Calculated properties

compound	space group	system	functional	remark	principal value of A(¹⁸⁷Re) closest to zero [MHz]	middle principal value of A(¹⁸⁷Re) by magnitude [MHz]	largest-magnitude principal value of A(¹⁸⁷Re) [MHz]	core-polarization part of the isotropic ¹⁸⁷Re hyperfine coupling [MHz]
diamond cubic Si	Fd-3m	Re on Si's site, charge 0, spin 1/2, about D2d symmetry, nucleus: Re with 4 Si at 2.37 Å, part of the defect and with the most spin	DFT-HSE06	transition-metal guests' couplings missed their lab check; a mean over unlike nuclei or directions; the orbital term is left out, and may be large	-51.9	92.8	92.8	-1286